Simulation summary

CuNi2TeO6 [P1] / r2SCAN+U / 44 component of the elastic stiffness tensor in Voigt notation: 57.0 GPa / 55 component of the elastic stiffness tensor in Voigt notation: 61.9 GPa / 66 component of the elastic stiffness tensor in Voigt notation: 72.4 GPa / 14 component of the elastic stiffness tensor in Voigt notation: 2.8 GPa / 15 component of the elastic stiffness tensor in Voigt notation: 0.1 GPa / 16 component of the elastic stiffness tensor in Voigt notation: 16.5 GPa
CsNdHgSe₃ [#63] / r2SCAN+rVV10 / 44 component of the elastic stiffness tensor in Voigt notation: 9.8 GPa / 55 component of the elastic stiffness tensor in Voigt notation: 19.5 GPa / 66 component of the elastic stiffness tensor in Voigt notation: 16.6 GPa
Zn₃B₇O₁₃Cl boracite / r2SCAN / 11 component of the elastic stiffness tensor in Voigt notation: 298 GPa / 12 component of the elastic stiffness tensor in Voigt notation: 97.3 GPa / 13 component of the elastic stiffness tensor in Voigt notation: 82.0 GPa / 33 component of the elastic stiffness tensor in Voigt notation: 252 GPa / 44 component of the elastic stiffness tensor in Voigt notation: 94.3 GPa / 14 component of the elastic stiffness tensor in Voigt notation: -10.9 GPa
Tl₂HfSe₃ [#11] / r2SCAN+rVV10 / 44 component of the elastic stiffness tensor in Voigt notation: 22.9 GPa / 55 component of the elastic stiffness tensor in Voigt notation: 25.5 GPa / 66 component of the elastic stiffness tensor in Voigt notation: 15.7 GPa / 15 component of the elastic stiffness tensor in Voigt notation: 7.2 GPa / 25 component of the elastic stiffness tensor in Voigt notation: -11.2 GPa / 35 component of the elastic stiffness tensor in Voigt notation: 3.6 GPa
CaCo₂(P₂O₇)₂ [#1] / r2SCAN+U / 11 component of the elastic stiffness tensor in Voigt notation: 156 GPa / 12 component of the elastic stiffness tensor in Voigt notation: 55.1 GPa / 13 component of the elastic stiffness tensor in Voigt notation: 54.1 GPa / 22 component of the elastic stiffness tensor in Voigt notation: 187 GPa / 23 component of the elastic stiffness tensor in Voigt notation: 47.2 GPa / 33 component of the elastic stiffness tensor in Voigt notation: 138 GPa
LaNiO₂(O₂) [#2] / r2SCAN+U / 24 component of the elastic stiffness tensor in Voigt notation: -0.1 GPa / 25 component of the elastic stiffness tensor in Voigt notation: 7.0 GPa / 26 component of the elastic stiffness tensor in Voigt notation: -19.3 GPa / 34 component of the elastic stiffness tensor in Voigt notation: -28.7 GPa / 35 component of the elastic stiffness tensor in Voigt notation: 21.1 GPa / 36 component of the elastic stiffness tensor in Voigt notation: -5.7 GPa
NiGa₂Al₆ [#71] / r2SCAN / 11 component of the elastic stiffness tensor in Voigt notation: 162 GPa / 12 component of the elastic stiffness tensor in Voigt notation: 71.3 GPa / 13 component of the elastic stiffness tensor in Voigt notation: 40.5 GPa / 22 component of the elastic stiffness tensor in Voigt notation: 122 GPa / 23 component of the elastic stiffness tensor in Voigt notation: 63.4 GPa / 33 component of the elastic stiffness tensor in Voigt notation: 153 GPa
La₅Mo₂O₁₂ [#1] / r2SCAN+U / 24 component of the elastic stiffness tensor in Voigt notation: 5.7 GPa / 25 component of the elastic stiffness tensor in Voigt notation: 0.1 GPa / 26 component of the elastic stiffness tensor in Voigt notation: -0.8 GPa / 34 component of the elastic stiffness tensor in Voigt notation: 4.8 GPa / 35 component of the elastic stiffness tensor in Voigt notation: 2.3 GPa / 36 component of the elastic stiffness tensor in Voigt notation: -0.3 GPa